{"compound": "OH-terminated amorphous SiO2 (4.1 OH nm⁻²)", "system": "reaction FC6H4NH2 → C6H5FN* + H* (by N-H scission, opening one of the surface's Si-O bonds), 10 Pa gas pressure, 1.45 nm² cell", "method": "transition-state theory on HSE06-D3(BJ)//r²SCAN+rVV10", "remark": "r2SCAN+rVV10 missed its lab check on sticking probabilities; one patch of a glass that a learned potential made; the slab has a lower form; with estimated vibrations", "log10 of the first-order rate constant for reaction of the adsorbed species, in s⁻¹, at 250 °C": -5.6}
{"compound": "OH-terminated amorphous HfO2 (6.7 OH nm⁻²)", "system": "reaction O-H* + HfCp2Cl2 → O-Hf(C5H5)Cl2* + CpH (HfCp2Cl2 = dichlorobis(cyclopentadienyl)hafnium) at a full inhibitor layer of butanethiol (bound by BuSH + OH* → C4H9S* + H2O; 3.3 per nm²), less one molecule per cell,, 10 Pa gas pressure, 1.19 nm² cell", "method": "transition-state theory on ωB97M-V//r²SCAN+rVV10", "remark": "not checked against measurements; from a constrained structure, not a true saddle; one patch of a glass that a learned potential made; with estimated vibrations", "log10 of the first-order rate constant for reaction of the adsorbed species, in s⁻¹, at 250 °C": -0.2}